DFT results

Compound & Space group & System & Theory & Result \\
\hline
GeSbSe3 & R-3 & - & r2SCAN+D3(BJ) & volume 27 Å³ per atom \\
CuTiB & Cmcm & ε_biax = -2.25% in the (001) plane & LDA & density of states within about 0.2 eV of the Fermi level 0.335 states/eV per atom; energy relative to the unstrained cell 15.19 meV/atom; mean in-plane stress, positive in tension -10.09 GPa \\